Calculated properties

Q: What does DFT-LDA give for Ta2WNb (space group F-43m)?
A: The D(E) averaged from about 0.2 eV below to about 0.2 eV above E_F is 0.983 states/eV per atom and the Fermi-surface average of v_F is 6.561 10⁵ m/s.

Task: estimate the r2SCAN meta-GGA result for IrNi (space group P4/mmm) (on the lattice of IrRh).
Answer: D(E) averaged from about 0.2 eV below to about 0.2 eV above E_F 1.240 states/eV per atom, Fermi-surface average of v_F 3.678 10⁵ m/s, spin polarization near E_F -26.83 %, maximum local spin moment 0.993 Bohr magnetons, free-carrier plasma energy averaged over all directions 6.934 eV and Drude ħω_p (ab-plane component) 7.360 eV

Task: estimate the LAK result for Ta2NbAsP2 (space group Amm2) (-1% uniaxial strain along [001]).
Answer: D(E) averaged from about 0.2 eV below to about 0.2 eV above E_F 0.150 states/eV per atom

Q: What does mBEEF give for CdY2Ag (space group P4/mmm) (+2.4% biaxial strain in the (001) plane, other dimensions held)?
A: The D(E) averaged from about 0.2 eV below to about 0.2 eV above E_F is 0.710 states/eV per atom, the Fermi-surface average of v_F is 4.121 10⁵ m/s, the E(ε) − E(0) is 11.17 meV atom⁻¹ and the mean in-plane normal stress in the tension-positive convention is 3.087 GPa.